Li<sub>2</sub>K<sub>2</sub>TeS [Imma] / PBEsol / static dielectric constant κ 10.7